Computed values

| formula | symmetry | theory | result |
|---|---|---|---|
| cubic AgSc₅S₈ | F4̄3m | r2SCAN | rms displacement along one axis at 0 K (Ag) 0.047 Å; rms displacement along one axis at 0 K (Sc) 0.049 Å; rms displacement along one axis at 0 K (S) 0.052 Å |
| RbAlF4 | Pmmn | r2SCAN | rms displacement along one axis at 0 K (Rb) 0.051 Å; rms displacement along one axis at 0 K (Al) 0.044 Å; rms displacement along one axis at 0 K (F) 0.064 Å |
| tetragonal Hf₅Si₄ | P4₁2₁2 | r2SCAN | rms displacement along one axis at 0 K (Hf) 0.029 Å; rms displacement along one axis at 0 K (Si) 0.046 Å |
| hexagonal Rb₂GeSi₃O₉ | P6₃/m | r2SCAN | rms displacement along one axis at 0 K (Rb) 0.048 Å; rms displacement along one axis at 0 K (Ge) 0.033 Å; rms displacement along one axis at 0 K (Si) 0.040 Å; rms displacement along one axis at 0 K (O) 0.057 Å |
| orthorhombic TbAl | Pbcm | r2SCAN | rms displacement along one axis at 0 K (Tb) 0.036 Å; rms displacement along one axis at 0 K (Al) 0.054 Å |
| tetragonal Ti₂Ga₃ | P4/m | r2SCAN | rms displacement along one axis at 0 K (Ti) 0.041 Å; rms displacement along one axis at 0 K (Ga) 0.041 Å |
| RbFe2Se3 | Cmcm | r²SCAN+rVV10 | rms displacement along one axis at 0 K (Rb) 0.058 Å; rms displacement along one axis at 0 K (Fe) 0.047 Å; rms displacement along one axis at 0 K (Se) 0.049 Å |
| orthorhombic antiperovskite Ca₃GeO | Pnma | r2SCAN | rms displacement along one axis at 0 K (Ca) 0.054 Å; rms displacement along one axis at 0 K (Ge) 0.046 Å; rms displacement along one axis at 0 K (O) 0.057 Å |
| semi-Heusler copper manganese antimonide | - | r2SCAN | rms displacement along one axis at 0 K (Mn) 0.051 Å; rms displacement along one axis at 0 K (Cu) 0.045 Å; rms displacement along one axis at 0 K (Sb) 0.036 Å |
| rhombohedral Ni₂PtSi₄ | R3̄m | r2SCAN | rms displacement along one axis at 0 K (Ni) 0.039 Å; rms displacement along one axis at 0 K (Pt) 0.033 Å; rms displacement along one axis at 0 K (Si) 0.049 Å |
| NiGe3P4 | I-42m | r2SCAN | rms displacement along one axis at 0 K (Ni) 0.041 Å; rms displacement along one axis at 0 K (Ge) 0.040 Å; rms displacement along one axis at 0 K (P) 0.046 Å |
| tetragonal Sn₂O(SO₄) (tin(II) oxysulfate) | P4̄2₁c | r2SCAN | rms displacement along one axis at 0 K (Sn) 0.042 Å; rms displacement along one axis at 0 K (S) 0.047 Å; rms displacement along one axis at 0 K (O) 0.068 Å |
| orthorhombic BaZn₂(BO₃)₂ | P2₁2₁2₁ | r2SCAN | rms displacement along one axis at 0 K (Ba) 0.041 Å; rms displacement along one axis at 0 K (Zn) 0.045 Å; rms displacement along one axis at 0 K (B) 0.055 Å; rms displacement along one axis at 0 K (O) 0.063 Å |
| monoclinic YBiO₄ | P2/c | r2SCAN | rms displacement along one axis at 0 K (Y) 0.035 Å; rms displacement along one axis at 0 K (Bi) 0.028 Å; rms displacement along one axis at 0 K (O) 0.057 Å |
| LiGeBO4 | I-4 | r2SCAN | rms displacement along one axis at 0 K (Li) 0.083 Å; rms displacement along one axis at 0 K (Ge) 0.035 Å; rms displacement along one axis at 0 K (B) 0.050 Å; rms displacement along one axis at 0 K (O) 0.053 Å |
| α-calcium zinc phosphate | - | r2SCAN | rms displacement along one axis at 0 K (Ca) 0.050 Å; rms displacement along one axis at 0 K (Zn) 0.045 Å; rms displacement along one axis at 0 K (P) 0.041 Å; rms displacement along one axis at 0 K (O) 0.060 Å |
| monoclinic LiCaGaN₂ | P2₁/c | r2SCAN | rms displacement along one axis at 0 K (Li) 0.078 Å; rms displacement along one axis at 0 K (Ca) 0.046 Å; rms displacement along one axis at 0 K (Ga) 0.036 Å; rms displacement along one axis at 0 K (N) 0.054 Å |
| tetragonal Ba₅Gd₈Zn₄O₂₁ | I4/m | r2SCAN | rms displacement along one axis at 0 K (Ba) 0.038 Å; rms displacement along one axis at 0 K (Gd) 0.030 Å; rms displacement along one axis at 0 K (Zn) 0.040 Å; rms displacement along one axis at 0 K (O) 0.060 Å |
| tetragonal Zr₃GeO₈ | I4̄2m | r2SCAN | rms displacement along one axis at 0 K (Zr) 0.033 Å; rms displacement along one axis at 0 K (Ge) 0.033 Å; rms displacement along one axis at 0 K (O) 0.054 Å |
| Ge2Te3 | P-31m | r²SCAN+rVV10 | rms displacement along one axis at 0 K (Ge) 0.048 Å; rms displacement along one axis at 0 K (Te) 0.043 Å |
| Ba3(PO4)2 | R-3m | r2SCAN | rms displacement along one axis at 0 K (Ba) 0.038 Å; rms displacement along one axis at 0 K (P) 0.042 Å; rms displacement along one axis at 0 K (O) 0.062 Å |
| BaCa2Te3 | P-3m1 | r²SCAN+rVV10 | rms displacement along one axis at 0 K (Ba) 0.040 Å; rms displacement along one axis at 0 K (Ca) 0.055 Å; rms displacement along one axis at 0 K (Te) 0.041 Å |
| hexagonal Ba₇Cl₂F₁₂ | P6̄ | r2SCAN | rms displacement along one axis at 0 K (Ba) 0.038 Å; rms displacement along one axis at 0 K (Cl) 0.061 Å; rms displacement along one axis at 0 K (F) 0.069 Å |
| tetragonal Mg₃P₂ (magnesium phosphide) | P4₂/nmc | r2SCAN | rms displacement along one axis at 0 K (Mg) 0.059 Å; rms displacement along one axis at 0 K (P) 0.052 Å |